Calculated properties

Calculations on Pb$_{6}$S$_{5}$Te (P3m1, No. 156) with DFT-PBEsol yield a cell volume per atom of 33.2 A^3/atom.
With DFT-PBEsol, we obtain for GaAl$_{4}$P$_{5}$ (R3m, No. 160) a formation energy of -0.54 eV per atom.
Calculations on TiSi$_{7}$C$_{8}$ (P3m1, No. 156) (-3% isotropic strain within the (0001) plane) with DFT (LDA) yield a harmonic mean of the directional hole effective masses of 0.855 m_0, a strain energy of 36.23 meV/atom and an average in-plane normal stress (+ tensile, − compressive) of -19.19 GPa.
With PET-OMat-S (machine-learned potential), we obtain for TaNb$_{4}$C$_{5}$ (C2/m, No. 12) a bulk modulus of 290 GPa.